DFT results

TiVSn (space group I4/mmm), (001) surface, 21.4 Å film
functional: HSE12s
theoretical E_gap: 0.0 eV